We ran PW91 on ScAl3 [Pm-3m] (on the lattice of RhAl3) and found that its DOS within ~0.2 eV of EF is 0.263 states/eV per atom, its modulus of rigidity (Hill average) is 111.4 GPa, its Hill Young's modulus EH is 271.6 GPa, its C11 is 291.5 GPa, its C12 is 96.14 GPa and its C44 is 121.6 GPa. When unstrained ScAl3 (L1_2, Pm-3m) is measured, the shear modulus is 68 GPa (298 K) and the Young's modulus is 166 GPa (298 K).

When TiIrNiAl [P4mm, tetragonal] is calculated with r²SCAN, the DOS within ~0.2 eV of EF is 0.693 states/eV per atom, the ⟨vF⟩ is 3.738 10⁵ m/s, the unscreened plasma energy averaged over polarisation directions is 4.841 eV, the free-carrier plasma energy in the ab plane is 4.515 eV, the unscreened plasma frequency along c is 5.434 eV and the bulk resistivity × MFP, directional mean is 9.365 10⁻¹⁶ Ω m².

We ran PBE+D3 on rock-salt LaP [Fm-3m] (+1.5% uniaxial strain along [001]) and found that its DOS within ~0.2 eV of EF is 0.090 states/eV per atom, its strain energy is 2.802 meV per atom and its longitudinal stress in uniaxial tension (+) or compression (−) is 2.260 GPa.

When B2 LaCd (external pressure of 1 GPa) is calculated with GGA-PBEsol, the DOS within ~0.2 eV of EF is 1.256 states/eV per atom, the ⟨vF⟩ is 3.401 10⁵ m/s, the modulus of rigidity (Hill average) is 18.64 GPa, the Hill Young's modulus EH is 50.23 GPa, the C11 is 62.67 GPa and the C12 is 50.87 GPa.